{"compound": "amorphous oxide of In and Ga in the atomic ratio 1:5", "system": "O atom (bonded to 4 Ga; to 3 Ga without the defect; 3.79 Å from the defect) at interstitial H (charge -1; as a hydroxyl; nearest metals Ga at 2.5 Å, In at 2.7 Å, Ga at 2.7 Å, Ga at 2.9 Å and Ga at 2.9 Å)", "method": "DFT (r2SCAN)", "remark": "such values missed their lab check; a learned potential made the glass; metals trap two of the electrons, and in HSE06 such forms are almost never as stable as charge +1", "C_Q (e²qQ/h) of ¹⁷O [MHz]": 3.84, "quadrupolar asymmetry": 0.18}
{"compound": "Zr–O cleavage reaction Zr(OSiH3)2(OH)–OSiH3 + H2O2 in water (zirconium silicate cluster model, O–O bond unbroken)", "system": "3 added explicit waters, c(etchant) = 1 mol/L, via initial addition of the new group to the metal", "method": "LC-ωPBE-D3(BJ)/SMD//B3LYP-D4", "remark": "this method missed its lab check; includes the metal's uptake of water; the metal may hold too few waters; forms with a further bridge, which can be much lower, were left out", "ΔG(separated reactants → reactant complex) at 25 °C [kJ mol⁻¹]": -23.0, "first transition-state free energy referenced to the reactants at infinite separation (zirconium–oxygen bond formation, 25 °C) [kJ mol⁻¹]": 5.5, "ΔG of the first intermediate (bond unbroken, new non-aqua ligand on the metal) vs. separated reactants at 25 °C [kJ mol⁻¹]": -13.9, "ΔG(TS2, 2 H transfers) vs. separated reactants at 25 °C [kJ mol⁻¹]": 4.9, "G(INT2) − G(separated reactants) at 25 °C (bond intact, new non-aqua ligand on the metal) [kJ mol⁻¹]": -14.1, "Gibbs free energy of TS3 (2 H transfers) relative to the separated reactants at 25 °C [kJ mol⁻¹]": -7.6}
{"compound": "amorphous mixed oxide of indium, gallium and zinc in the atomic proportions 1:3:6", "system": "In atom (bonded to 5 O; to 6 O without the defect; 2.45 Å from the defect) at an O vacancy holding one H (charge +1; as H on metal; the missing O was bonded to 1 In, 1 Ga and 2 Zn; nearest metals Zn at 1.9 Å, Zn at 2.0 Å, Ga at 2.4 Å, In at 2.4 Å and Zn at 2.9 Å)", "method": "HSE06 on r²SCAN geometries", "remark": "such values missed their lab check, which had only other elements; a learned potential made the glass; the sign means little, as η is near 1", "nuclear quadrupole interaction constant C_Q(¹¹⁵In) [MHz]": 297}
{"compound": "rhombohedral LiNbO3", "space_group": "R3c, No. 161", "system": "Cd incorporated on the Nb sublattice", "method": "DFT (r2SCAN)", "dNN(Cd–O) at q = -2 [angstrom]": 2.15, "off-center displacement of Cd (charge state -2) [angstrom]": 0.03, "dNN(Cd–O) at q = -3 [angstrom]": 2.16, "off-center displacement of Cd (charge state -3) [angstrom]": 0.01}
{"compound": "ScAl", "space_group": "Pm-3m, No. 221", "system": "unsupported (110) film with a thickness of 0.48 nm, made, 2-layer slab at 300 K, current in the [001] direction", "method": "PBEsol on rescaled r²SCAN geometries", "remark": "not checked against measurements", "ballistic electrical conductance per unit transverse length [G₀/nm]": 3.75, "ballistic conductance normalised to cross-sectional area [×10¹⁵ S/m²]": 0.614, "ballistic G/A as a fraction of the bulk value": 1.65, "conductivity ratio σ/σ_bulk assuming equal, constant relaxation times": 1.59}
{"compound": "splitting of surface-bound SiH3Cl into surface-bound SiH3 and Cl on the Co/Si-terminated (100) face of CoSi already carrying 4.3 PF3 adsorbates per square nanometer", "system": "supercell area of 1.17 nm²", "method": "r²SCAN+rVV10//rev-vdW-DF2", "remark": "not checked against measurements; it may split as it lands; the slab's lower magnetic state isn't used", "ΔrE for separately adsorbed species [eV]": -0.35}
{"compound": "hydroxylated α-cristobalite SiO2(101) (single silanols, 4.9 OH/nm²)", "system": "band of the Si-O stretch of OH bonded to Si (mixed with the bend of OH bonded to Si; motion of the slab's own bonds; the 2nd highest in wavenumber of 3 such; one mode per cell) at the reacting site after the step O-HfBr3* + H → O-HfBr2* + HBr (earlier: HfBr4 binds at O-H and loses Br as HBr), 1.6 nm² surface cell", "method": "r²SCAN+rVV10", "remark": "the product may have lower forms", "mean bond distance of the stretching bonds [angstrom]": 1.631, "longitudinal Cartesian force constant between the bonded atoms [eV/Å²]": 26.1, "contribution of the assigned motion to the band [%]": 47}
{"compound": "Zr diffusion along the (11-21)[1-100] symmetric tilt grain boundary in hcp Ru", "method": "DFT (r2SCAN)", "remark": "this method missed its lab check", "ΔE for moving the solute from its most stable bulk Ru site to the segregation site (negative = downhill) [eV]": -0.54}
{"compound": "amorphous In-Ga-Zn oxide (In:Ga:Zn = 1:2:1)", "system": "Ga atom (bonded to 4 O at 1.83 to 1.88 Å), defect-free, quenched sample 5", "method": "LAK on r²SCAN geometries", "remark": "such values missed their lab check; a learned potential made the glass", "⁷¹Ga C_Q [MHz]": 17.3}
{"compound": "vacancy-compensated Lu-doped Pca2₁ ZrO2, Lu on 6.25% of cation sites and vacancies on 1.56% of O sites", "system": "(001) thin film, in-plane biaxial strain -2%, one Zr30Lu2O63 quasirandom supercell, homogeneous ferroelectric switching along the polar/spacer layer-exchange path", "method": "DFT (r2SCAN)", "remark": "the same calculation in r2SCAN+rVV10 missed its lab check; real films switch at far lower fields", "intrinsic coercive field from the maximum slope of the switching path, forward [MV/cm]": 7.6, "ideal coercive field from the steepest point of the switching energy profile, backward [MV/cm]": 6.2}
{"compound": "(0001) face of bare cobalt", "system": "ordered monolayer of the thiol C12H26S (R-SH → RS* + ½ H2, R = dodecyl), 3.81 molecules/nm², 1 per cell", "method": "rev-vdW-DF2", "remark": "this kind of calculation missed its lab check; such changes were mostly too negative", "work-function modification Δϕ due to the coating [eV]": -1.79}
{"compound": "monoclinic ZrO2", "system": "Ca incorporated on the Zr sublattice, charge -1, spin 1/2, about C1 symmetry, nucleus: Zr with 7 O at 2.05 to 2.24 Å, 2.22 Å from the atom with the most spin", "method": "PBEsol on HSE06 geometries", "remark": "this charge is never the stable one; the isotropic part lacks core polarization", "⁹¹Zr anisotropic hyperfine coupling constant b (A∥ = a + 2b) [MHz]": 0.33}